Computed values

Ti on Hf's site near the interface of monoclinic HfO2(001) on amorphous SiO2 (0.8 Å into the monoclinic HfO2 from interface 2, at a site bonded to 7 O) was studied in DFT-r2SCAN (remark: one site in one model; one charge is only metastable; a lower electronic state wasn't relaxed; the same calculation in HSE06 missed its lab check), where its transition level above valence band of monoclinic HfO2 (-1/-2) equals 5.46 eV.